Calculated properties

crystal, space group, case, functional, change in the relaxation volume on pairing [Å³], largest displacement of a host atom [Å], Bader charge of Al [e], shortest Al-Ru distance [Å], displacement of Al off the lattice site [Å], Bader charge of P [e]
Ru, P63/mmc, "substitutional Al-P pair (both on Ru sites), separated by 4.61 Å, their lattice sites by 4.69 Å, 2 host atoms adjacent to both, 96-site supercell", r2SCAN, 0.0, 0.03, 1.99, 2.66, 0.00, -0.35